First-principles data

Crystal, Symmetry, Case, Method, Volume [Å³ per atom]
AuSi4Sb2, "C2/m, monoclinic", -, r2SCAN meta-GGA, 22
Ti2NbVO8, "P2/m, monoclinic", "biaxial ε_∥ = +1.5%, (001) plane", DFT (PBEsol), 11
Hf6CN5, "C2/m, monoclinic", -1.6% strain applied along the [010] axis, MACE-MPA-0 (machine-learned potential), 12
Y5O7, C2/m, -, PET-OMat-S (machine-learned potential), 14